Computed values

DFT-PBEsol gives a Pb-for-Mn substitution (Pb_Mn) in Sr2Mn2O5 in #55 (1 of 8 replaced) (remark: not the ground state) a density of states within about 0.4 eV of the Fermi level of 0.106 states/eV per atom, a spin polarisation near the Fermi level of 90.91 %, a net spin moment of the cell of 27 μB and a largest spin moment on one atom of 3.175 μB.
rSCAN gives CoSi4 in #152 (remark: doubtful: the average over energy may be far from the value at the Fermi level itself, and can even change the other way) a density of states within about 0.4 eV of the Fermi level of 0.213 states/eV per atom.